Calculated properties

## clean Ru(0001), reaction [C5H9O2]* + Hf(NMe2)4 → NMe2* + [C5H9O2]Hf(NMe2)3* (Hf(NMe2)4 = tetrakis(dimethylamido)hafnium) at a full inhibitor layer of pivalic acid (bound by tBuCOOH → C5H9O2* + ½ H2; 3.8 per nm²), supercell area of 1.57 nm²
rev-vdW-DF2//r2SCAN+rVV10 results
remark: not checked against measurements; a chelated product may be lower; a product has no bond to the surface, and might desorb
reaction energy (from the separated reactants to the adsorbed products): -0.48 eV

## amorphous In-Ga oxide (In:Ga = 1:1), O atom (bonded to 1 In and 2 Ga at 1.86 to 2.20 Å), defect-free, quenched sample 4
DFT-r2SCAN results
remark: such values missed their lab check; a learned potential made the glass
quadrupole coupling C_Q of ¹⁷O: 5.78 MHz
field-gradient asymmetry η: 0.49

## intermetallic Al3Sc (Pm-3m, No. 221), Cr_Al at the (111) CTB
PBEsol on r2SCAN geometries results
remark: not checked against measurements
segregation energy (on the site nearest the fault plane, negative if bound): -0.100 eV

## aqueous reaction Si(NH2)2F-NHSiH3 + HF2⁻ (Si–N scission, SiN_x cluster model), 1 further explicit water, etchant at 1 mol/L, associative path
r2SCAN-D4/SMD//B3LYP-D4 results
remark: this method missed its lab check; with so few waters the separated reactants lie too high, so the etchant seems too reactive
Gibbs energy of the fourth intermediate relative to the separated reactants (adduct, 25 °C): 15.9 kJ/mol
Gibbs energy of the fifth transition state relative to the separated reactants (H transfer, 25 °C): 18.6 kJ/mol
Gibbs energy of the fifth intermediate relative to the separated reactants (adduct, 25 °C): 20.5 kJ/mol
Gibbs energy of the product complex relative to the separated reactants (25 °C): -43.6 kJ/mol

## clean W(110), surface W atom (bonded to 10 W, and to S of the adsorbate; 0.1 Å above the adsorbate-free surface's top heavy atom; one of 2 alike) beside intact adsorbed MeSH, coverage 0.88 × 10¹⁴ cm⁻²
RPBE ΔSCF on r2SCAN+rVV10 geometries results
remark: its lab check passed, but had no case like this; at best metastable, as a reacted form is lower
core-level W 4f7/2 binding energy (from the Fermi level, calibrated to one measured line): 31.21 eV
core-level W 4f7/2 binding-energy shift (relative to the substrate's own line): -0.19 eV

## MeNH2 adsorbed on TiN(111), with a full layer of NH in the places of the next N, undissociated, 1.08 molecules/nm²
r2SCAN+rVV10 results
remark: an idealized termination
net Bader charge on the adsorbate: -0.02 e
work function change on adsorption: 0.16 eV

## clean C54-TiSi2(001), surface Si atom (bonded to 2 Si and 4 Ti, and to C of the adsorbate; level with the adsorbate-free surface's top heavy atom) beside intact adsorbed CF3COOH, coverage 0.64 × 10¹⁴ cm⁻²
RPBE ΔSCF on r2SCAN+rVV10 geometries results
remark: its lab check passed, but had no case like this; the thin slab distorts; the surface is metastable, as it has a lower form
core-level Si 2p3/2 binding energy (from the Fermi level, calibrated to one measured line): 99.45 eV
core-level Si 2p3/2 binding-energy shift (relative to the substrate's own line): 0.37 eV

## S substituting for one Ni atom at a depth of 4.0 Å in Ni/Si-terminated NiSi(111), lattice parameters b < a < c
rev-vdW-DF2 results
remark: this method missed its lab check on pure metals
substitution energy (S taken from gaseous H2S minus H2, Ni returned to ferromagnetic solid Ni): 2.80 eV

## the reaction Ti(CH3CH(CH3)O)2* → Ti(CH3CH(CH3)O)* + CH3CH(CH3)O* on Al-terminated Al3Ti(110)
r2SCAN+rVV10//rev-vdW-DF2 results
remark: this method puts whole depositions too far uphill; may include the slab's own magnetism
reaction energy (each species adsorbed separately): 0.72 eV

## (111)-oriented germanium in which every top surface atom carries one H atom, etch step (*Ge)SiH2F + H2O(g) → *GeH + SiH2F(OH)(g) (H2O breaking the last Si-Ge back bond), in-plane cell area of 1.25 nm²
transition-state theory on r2SCAN+rVV10 results
remark: this method missed its lab check on barriers
log10 of the rate of crossing the barrier in s⁻¹ (from the gas at 1 Torr, per free site, 25 °C): -11.5
log10 of the rate of crossing the barrier in s⁻¹ (from the gas at 1 Torr, per free site, 250 °C): -6.0
log10 of the rate of crossing the barrier in s⁻¹ (from the gas at 1 Torr, per free site, 600 °C): -3.0
log10 of the rate constant of crossing the barrier in s⁻¹ (from the adsorbed state, 25 °C): -5.0
log10 of the rate constant of crossing the barrier in s⁻¹ (from the adsorbed state, 250 °C): 2.3

## α-quartz SiO2 (P3_221, No. 154), interstitial silver, charge +1, atom: Si with 4 O at 1.59 to 1.65 Å, 2.9 Å from the defect
DFT-r2SCAN results
Bader charge of Si (ground state): 3.23 e
change in the Bader charge of Si (from the perfect crystal): 0.00 e

## gas-phase ion-pair formation e⁻ + BH(NEt2) → B(NEt2)⁺ + H⁻ + e⁻
ωB97M-V//ωB97X-D3(BJ) results
remark: not checked against measurements
thermochemical threshold energy at 0 K: 10.11 eV

## unsupported 8-cation-layer (011) slab cleaved from ferroelectric o-HfO2 (Pca21), bulk polarization along c, 1×2 supercell, OH⁻ on the positive termination and H⁺ on the negative one, each at a coverage of 3 per 74 Å² cell
r2SCAN+rVV10 results
remark: not checked against measurements; includes the effect of the field from its faces' net charge; it may have no barrier to the lower form; only metastable
excess stress per face along the cell's 5.22 Å edge (positive if tensile): -0.33 N/m
excess stress per face perpendicular to the cell's 5.22 Å edge (positive if tensile): 4.18 N/m
magnitude of the shear excess stress per face along the cell's 5.22 Å edge: 0.07 N/m

## bare (0001) face of beta-Si3N4, O atom (in O2; bonded to O, and to Si of the surface) of reacted O3 (split into O (on Si) and O2 (on N and Si)), coverage 0.67 × 10¹⁴ cm⁻²
HSE06 ΔSCF on r2SCAN+rVV10 geometries results
remark: not checked against measurements; the surface is metastable, as it has a lower form; other products may be lower; less sure, as electrons probably drifted into a level that the hole pulls down
core-level O 1s binding-energy shift (relative to O bonded to 2 O in gaseous O3): -10.97 eV

## aqueous [SbF6]⁻ ion, octahedral coordination, spin singlet
ωB97M-V/SMD//B3LYP-D4 with no outer waters results
Wiberg bond order from Sb to F: 0.53

## SiMe3(OMe) adsorbed on bare Si(100), with buckled dimers (p(2×2)), undissociated, 0.85 molecules/nm²
r2SCAN+rVV10 results
remark: this method missed its lab check; at best metastable, as a reacted form is lower in r2SCAN+rVV10
adsorption energy (negative if bound): -1.38 eV

## In-Zn-O in the amorphous phase (In:Zn at. ratio 1:2), Zn atom (bonded to 4 O; 3.91 Å from the defect) at interstitial H (charge +1; as a hydroxyl; nearest metals Zn at 2.4 Å, Zn at 2.6 Å, Zn at 2.6 Å, Zn at 2.6 Å and Zn at 2.7 Å)
HSE06 on r2SCAN geometries results
remark: such values missed their lab check; a learned potential made the glass; the structure isn't a minimum in HSE06
quadrupole coupling C_Q of ⁶⁷Zn: -22.2 MHz

## single interstitial K atom in a-Zr2Al2O7, q = +1, cell-to-cell mean
HSE06 on r2SCAN geometries results
remark: not checked against measurements; a learned potential made the glass; a lower path may be missing
barrier to migrate 10 Å from its lowest site: 3.81 eV

## *Ta(NH3)F4 → *Ta(NH2)(HF)F3 on ε-TaN(10-11) (N-terminated)
RPBE//rev-vdW-DF2 results
remark: this method puts whole depositions too far uphill
reaction energy (each species adsorbed separately): 0.92 eV

## adsorbed GeH4 on clean NiAl(110), coverage 1.08 per nm², reacted: split into GeH3 (on Ni) and H (on Ni), 1 Ge-H bond opened
rev-vdW-DF2 results
remark: the same calculation in r2SCAN+rVV10 missed its lab check; other products may be lower
reactive adsorption energy from the gas (negative if exothermic): -1.11 eV

## otherwise H-covered Si(001)-2×1, reaction Si3H8(g) → Si2H5* + SiH3* (dissociative adsorption; Si2H5 goes to the Ge atom and SiH3 to the Si atom) at the two atoms of one dimer (bare Si and bare Ge), 2.36 nm² cell
transition-state theory on ωB97M-V//r2SCAN+rVV10 results
remark: r2SCAN+rVV10 missed its lab check on barriers
log10 of the rate constant of crossing the barrier in s⁻¹ (from the adsorbed state, 800 °C): 10.6
log10 of the rate constant of crossing the barrier in s⁻¹ (from the adsorbed state, 1000 °C): 10.9

## In-Zn-O in the amorphous phase (In:Zn at. ratio 1:3), Zn atom (bonded to 4 O; 3.01 Å from the defect) at an O vacancy holding one H (charge +1; as H on metal; the missing O was bonded to 2 In and 2 Zn; nearest metals Zn at 1.8 Å, In at 2.2 Å, In at 2.4 Å, Zn at 2.6 Å and Zn at 3.0 Å)
LAK on r2SCAN geometries results
remark: such values missed their lab check; a learned potential made the glass; the sign means little, as η is near 1
quadrupole coupling C_Q of ⁶⁷Zn: -14.7 MHz

## a-InGaZnO4 at a low density of 4.75 g/cm³, O atom (bonded to 2 In and 1 Ga; to 2 In, 1 Ga and 1 Zn without the defect; 2.93 Å from the defect) at an O vacancy (charge +2; the missing O was bonded to 2 In, 1 Ga and 1 Zn; nearest metals Ga at 2.1 Å, In at 2.2 Å, In at 2.7 Å, Zn at 2.9 Å and Ga at 3.1 Å)
DFT-r2SCAN results
remark: not checked against measurements; a learned potential made the glass; includes a lasting rearrangement of the glass; without the cell's charged background, about 0.2 eV higher per unit of positive charge; with the core hole its sign may differ
initial-state O 1s binding-energy shift (relative to its element's mean in the defect-free film): 0.31 eV
initial-state O 1s binding-energy shift (relative to the same atom without the defect): -0.17 eV

## the aqueous oxidation of the Si-Si bond of Si(GeH3)2(OH)-SiH3 (a cluster model of SiGe) by HO2⁻, 3 further explicit waters, etchant at 1 mol/L, multistep oxidation
ωB97M-V/C-PCM//B3LYP-D4 results
remark: this method missed its lab check
Gibbs energy of the reactant complex relative to the separated reactants (25 °C): -20.8 kJ/mol
Gibbs energy of the first transition state relative to the separated reactants (Si-O forms, 25 °C): 11.2 kJ/mol
Gibbs energy of the intermediate relative to the separated reactants (adduct, 25 °C): -19.1 kJ/mol
Gibbs energy of the second transition state relative to the separated reactants (Si-O forms, Si-Si breaks, O-O breaks and 2 H transfers, 25 °C): 18.9 kJ/mol
Gibbs energy of the product complex relative to the separated reactants (25 °C): -540.1 kJ/mol

## otherwise unpassivated GaAs(110) surface, reaction Ga(CH3)2* → GaCH3* + CH3* (decomposition of an adsorbed fragment; the group's CH3 moves to a surface Ga atom that is bonded to its site, and its Ga atom bonds to a surface As atom that is two bonds from its site) at two bonded surface atoms (Ga-CH3 and As-Ga(CH3)2), surface supercell of 1.35 nm²
ωB97M-V//r2SCAN+rVV10 results
remark: r2SCAN+rVV10 missed its lab check on barriers; a lower path may exist
activation barrier: 0.85 eV
reverse barrier: 0.44 eV

## beta-Ga2O3 (C2/m, No. 12), hydrogen–vacancy complex (H(i)–V(O)), O sublattice position coordinated by 3 Ga atoms, mean separation 1.91 Å, total spin magnetization 0 μB (charge state +3), 1 μB (charge state +2), metastable state of the +3 defect
DD-r2SCAN + one-dimensional multiphonon theory with HSE06 coupling results
remark: it has rearranged away from the named sites; one charge is never the lowest (negative U); the pair isn't bound at some charges; one vibration describes it poorly; from an extrapolated curve; near or past the s-wave limit, so it only shows fast capture; such values missed their lab check badly, and real capture can be far faster
direct multiphonon capture cross-section at 300 K (electron capture at charge +3): 3.7e-13 cm²

## intermetallic TiAl (P4/mmm, No. 123), sulfur hopping between interstitial positions, fastest direction: [001]
r2SCAN+rVV10 + harmonic transition-state theory on rescaled r2SCAN geometries and vibrations results
remark: not checked against measurements; run without spin, though r2SCAN would give the crystal moments; most of the impurity would be trapped at vacancies, so a measured diffusivity would be lower
log10 of the diffusivity in m²/s (100 °C): -32.2
log10 of the diffusivity in m²/s (400 °C): -20.2
log10 of the diffusivity in m²/s (800 °C): -14.7
activation energy of diffusion (Arrhenius slope at 400 °C): 2.00 eV
log10 of the diffusion prefactor D0 in m²/s (400 °C): -5.3

## aqueous cleavage of the Si-O bond of Si(OH)2-O in the ring Si(OH)2O(SiH2O)3 (a cluster model of SiO2) by acid hydrolysis with H3O⁺, 3 additional explicit water molecules, 1 M etchant, associative mechanism
ωB97M-V/C-PCM//B3LYP-D4 results
remark: this method missed its lab check; in ωB97M-V/SMD it lies below a neighboring minimum, so is no barrier from that side; probably too high, as the hydronium must stay beside the bond
Gibbs energy of the first transition state relative to the separated reactants (Si-O forms, 25 °C): 89.2 kJ/mol
Gibbs energy of the second transition state relative to the separated reactants (H transfer, 25 °C): 87.6 kJ/mol

## first transition state in the aqueous cleavage of the In-O bond of [In(OH)3-OSi(OH)3]⁻ (a cluster model of a silicate of In) by HF with H3O⁺, 3 further explicit waters, etchant at 1 mol/L, its parts already together, a path on which the metal first binds the new group; at this point: In-F forms
B3LYP-D4/C-PCM results
In-O distance (bond to the leaving group): 2.044 Å
magnitude of the imaginary frequency: 104 cm-1
In-F distance (forming bond): 2.809 Å
angle between the forming bond and the bond to the leaving group: 88 degrees

## Ba (Cmcm, No. 63), r2SCAN-relaxed structure, a < c < b
DFT-r2SCAN results
remark: the structure isn't fully relaxed; the lattice has imaginary phonons at 295 K in one or more functionals
product ρλ of resistivity and mean free path (constant mean free path, along a): 31.7 ×10⁻¹⁶ Ω m²
product ρλ of resistivity and mean free path (constant mean free path, along b): 34.9 ×10⁻¹⁶ Ω m²
product ρλ of resistivity and mean free path (constant mean free path, along c): 31.2 ×10⁻¹⁶ Ω m²
product ρλ of resistivity and mean free path (constant mean free path, from the conductivity's mean over directions): 32.5 ×10⁻¹⁶ Ω m²

## gas-phase dissociative ionization e⁻ + FeCp(NH2) → Fe(NH2)⁺ + Cp + 2 e⁻
B2GP-PLYP-D3(BJ)//ωB97X-D3(BJ) results
remark: not checked against measurements
thermochemical threshold energy at 0 K: 10.85 eV

## gaseous Zr(O)H2, name: dihydridooxozirconium
ωB97M-V//ωB97X-D3(BJ) results
Zr 4d share of the extra electron's orbital in the relaxed anion: 52 %
Zr 5s share of the extra electron's orbital in the relaxed anion: 29 %
share of the extra electron's orbital in the relaxed anion that lies outside the free atoms' occupied shells: 17 %
root-mean-square radius of the extra electron's orbital in the relaxed anion: 1.9 Å